First-principles data

With r²SCAN+rVV10, we obtain for antipolar orthorhombic (Pbca) Hf0.5Zr0.5O2 with Sr on 3.12% of the cation sites, compensating vacancies on 1.56% of the O sites and uncompensated vacancies on 1.56% of the O sites (stress-free, one quasi-random Zr16Hf15SrO62 cell) (remark: not checked against measurements) a theoretical band gap Eg (counting any defect levels) of 1.61 eV.

Calculations on a parallel bilayer of GaSe-type AlS on PtS₂ in AbC AbbA stacking (stacking sequence read from the bottom up, capital letters denote anions, lattice-matched by strain) with LDA (remark: not checked against measurements) yield a theoretical band gap Eg of 1.45 eV.